Simulation summary

hexagonal WP (P6̄m2, No. 187) by phonons alone in PBEsol, at 300 K => mean free path of electrons at 300 K 10.9 nm
fluorite-type ScH₂ (Fm3̄m, No. 225) by phonons alone in r2SCAN, at 300 K => mean free path of electrons at 300 K 8.7 nm
tetragonal MoSi₂ by phonons alone in PBEsol, at 300 K => mean free path of electrons at 300 K 37.4 nm
tetragonal LuCo₂B₂ (I4/mmm, No. 139) by phonons alone in PBEsol, at 300 K => mean free path of electrons at 300 K 9.9 nm
tetragonal SrPd₂Si₂ (I4/mmm, No. 139) by phonons alone in PBEsol, at 300 K => mean free path of electrons at 300 K 5.6 nm
tetragonal NaAuZn (P4/nmm, No. 129) by phonons alone in PBEsol, at 300 K => mean free path of electrons at 300 K 11.0 nm
cubic Ti₄C₃N (Pm3̄m, No. 221) by phonons alone in PBEsol, at 300 K => mean free path of electrons at 300 K 10.4 nm
hexagonal Mg₂OsSi (P6₃/mmc, No. 194) by phonons alone in PBEsol, at 300 K => mean free path of electrons at 300 K 4.4 nm
hexagonal Zr₆MoSb₂ (P6̄2m, No. 189) by phonons alone in r2SCAN, at 300 K => mean free path of electrons at 300 K 2.1 nm
hexagonal Y₂CuSi₃ (P6̄m2, No. 187) by phonons alone in PBEsol, at 300 K => mean free path of electrons at 300 K 7.3 nm
monoclinic RhTe₂ (C2/m, No. 12) by phonons alone in PBEsol, at 300 K => mean free path of electrons at 300 K 21.0 nm
PtAu (P63/mmc) by phonons alone in PBEsol, at 300 K => mean free path of electrons at 300 K 16.8 nm
rhombohedral Hf₃TaC₄ (R3̄m, No. 166) by phonons alone in PBEsol, at 300 K => mean free path of electrons at 300 K 8.2 nm
CaZn5 (P6/mmm) by phonons alone in PBEsol, at 300 K => mean free path of electrons at 300 K 10.8 nm
tetragonal LaTcSi (P4/nmm, No. 129) by phonons alone in r2SCAN, at 300 K => mean free path of electrons at 300 K 4.0 nm
rhombohedral Th₂CPo (R3̄m, No. 166) by phonons alone in PBEsol, at 300 K => mean free path of electrons at 300 K 12.5 nm
rock-salt TaC by phonons alone in PBEsol, at 300 K => mean free path of electrons at 300 K 4.8 nm
cubic Li₂MgGa (F4̄3m, No. 216) by phonons alone in PBEsol, at 300 K => mean free path of electrons at 300 K 13.4 nm
Zr2Zn (I4/mmm) by phonons alone in r2SCAN, at 300 K => mean free path of electrons at 300 K 2.5 nm
rhombohedral La₃GaN (R3̄c, No. 167) by phonons alone in PBEsol, at 300 K => mean free path of electrons at 300 K 3.5 nm
V2CAs (P63/mmc) by phonons alone in r2SCAN, at 300 K => mean free path of electrons at 300 K 4.4 nm
cubic ordered CuSe₀.₇₅S₀.₂₅ (P4̄3m, No. 215) by phonons alone in PBEsol, at 300 K => mean free path of electrons at 300 K 4.6 nm
tetragonal ZrAuIn₂ (P4/mmm, No. 123) by phonons alone in r2SCAN, at 300 K => mean free path of electrons at 300 K 9.0 nm
LiBaSnGe (Cmcm) by phonons alone in PBEsol, at 300 K => mean free path of electrons at 300 K 4.7 nm
rhombohedral Ca₂MgPd₃ (R3̄m, No. 166) by phonons alone in PBEsol, at 300 K => mean free path of electrons at 300 K 21.5 nm
hexagonal YNbB₄ (P6/mmm, No. 191) by phonons alone in PBEsol, at 300 K => mean free path of electrons at 300 K 25.6 nm
Os2VGa (Fm-3m) by phonons alone in PBEsol, at 300 K => mean free path of electrons at 300 K 8.7 nm
tetragonal RbCu₄TeS₂ (P4/mmm, No. 123) by phonons alone in PBEsol, at 300 K => mean free path of electrons at 300 K 11.3 nm
trigonal Zr₂NH₂ (P3̄m1, No. 164) by phonons alone in PBEsol, at 300 K => mean free path of electrons at 300 K 6.6 nm
Y2AsS (R-3m) by phonons alone in PBEsol, at 300 K => mean free path of electrons at 300 K 9.7 nm
hexagonal Zr₆PdSb₂ (P6̄2m, No. 189) by phonons alone in PBEsol, at 300 K => mean free path of electrons at 300 K 4.1 nm
KBe2P2 (I4/mmm) by phonons alone in PBEsol, at 300 K => mean free path of electrons at 300 K 6.6 nm